First-principles data

Formula  Space group  observed  Method  Shear modulus [GPa]  Young's modulus [GPa]
GaLiSi$_2$As$_4$  I$\bar{4}$, tetragonal  -  r²SCAN  39  97
VTi$_5$N$_8$  F$\bar{4}$3m, cubic  -  r²SCAN  112  291
B$_{44}$C$_3$  P1, triclinic  -  r²SCAN  189  442
CoPd5Pb2Bi2Se4  C2  -  r²SCAN  16  43
Ca$_2$SiO$_4$ (C2S)  P4/mmm, tetragonal  Ca2SiO4 (phase not stated): Young's modulus 140 GPa  r²SCAN  117  288
Zr2RuIrB4  Pmn21  -  r²SCAN  127.6  327
spinel Mn ferrite  Fd$\bar{3}$m, cubic  -  r2SCAN+U  65  173
MgZn3O4  I-42m  -  r²SCAN  43  118
AlCr3S4  Pm-3m  -  r²SCAN  52  133
Ru$_4$Fe$_3$Cs$_3$O$_{16}$  P$\bar{4}$3m, cubic  -  r2SCAN+U  18  46
Cs$_5$Ge$_2$TeS$_6$  P$\bar{1}$, triclinic  -  r²SCAN  6  15
Al$_2$CuRuMn  I4mm, tetragonal  -  r²SCAN  86  215